Calculated properties

Ca2Co2N3 (C2/m), at 20 GPa by hybrid DFT (HSE06) => calculated energy band gap 0.00 eV
Ti2WMoS8 (Pmm2) by rMS-RPBEl => calculated energy band gap 0.00 eV
NaAgZnSnS$_4$ (#82), +1% (100) biaxial strain by DD-r²SCANH => calculated energy band gap 2.40 eV
TaMo$_3$S$_2$Se$_4$Te$_2$ (#156) by DFT (PBEsol) => calculated energy band gap 0.00 eV
RbKZrCl$_6$ (rubidium potassium zirconium chloride) (#82) by hybrid DFT (HSE06) => calculated energy band gap 5.10 eV
C$_{28}$H$_{10}$F$_8$Se$_4$ (#14) by HSE06+D3 => calculated energy band gap 2.11 eV
ordered Cd$_{0.25}$Hg$_{0.5}$Zn$_{0.25}$S (#156) by hybrid DFT (HSE06) => calculated energy band gap 1.14 eV
C$_6$H$_{12}$N$_2$PdS$_4$ (#2) by optB88-vdW => calculated energy band gap 2.11 eV
Ge2SeTe (Pmn21) by GW (G0W0@HSE06) => calculated energy band gap 0.82 eV
intermetallic AuCu$_7$ (#225) by hybrid DFT (HSE06) => calculated energy band gap 0.00 eV
ScAgTiSe4 (Imma) by DFT (PBEsol) => calculated energy band gap 0.00 eV
HfFeH (hafnium iron hydride) (#51) by HISS => calculated energy band gap 0.00 eV
intermetallic Ru$_7$PtNi$_2$ (#156) by TM => calculated energy band gap 0.00 eV
intermetallic Cu$_4$Rh$_2$NiAl$_7$ (#12), at the lattice parameters of Ru$_4$Rh$_2$NiAl$_7$ by hybrid DFT (HSE06) => calculated energy band gap 0.00 eV
PbBi2ZrO6 (R3) by hybrid DFT (HSE06) => calculated energy band gap 3.34 eV
NiPdSn$_2$S$_6$ (nickel palladium tin sulfide) (#8), at the lattice parameters of PdPtSn$_2$S$_6$ by rev-vdW-DF2 => calculated energy band gap 0.59 eV